{"formula": "YFeO3", "sg": "P63/mmc", "case": "+4.5% biaxial strain in the (0001) plane, other dimensions held", "xc": "LDA", "remark": "not the ground state", "total magnetic moment per atom [Bohr magnetons per atom]": 0.72}
{"formula": "BaS2Sn", "sg": "R-3m", "xc": "GGA-PBEsol", "electron effective mass m* [m_0]": 0.27}
{"formula": "Cs2Rb2Cl3Br", "sg": "P4mm", "xc": "PBE+D4", "electron effective mass m* [m_0]": 0.35}
{"formula": "Al6As5Sb", "sg": "P3m1", "case": "+1% biaxial strain in the (0001) plane", "xc": "PET-MAD-S 1.6 (machine-learned potential)", "strain energy per atom [meV per atom]": 2.015, "half-trace of the in-plane stress tensor (compression negative) [GPa]": 1.358}
{"formula": "NiO4Rb6", "sg": "P63mc", "xc": "PBE+U", "E_f [eV/atom]": -1.16}
{"formula": "Se3TeTiZr", "sg": "P21/m", "xc": "rev-vdW-DF2", "E_f [eV/atom]": -1.11}
{"formula": "C5Si3W2", "sg": "I-4m2", "xc": "r²SCAN", "remark": "doubtful: the average over energy may be far from the value at the Fermi level itself, and can even change the other way", "DOS near E_F (about ±0.2 eV) [states/eV per atom]": 0.308}
{"formula": "LaTaN2O", "sg": "Fmmm", "case": "-2% uniaxial strain along [010]", "xc": "GGA-PBEsol", "V/N [Å^3/atom]": 12.8}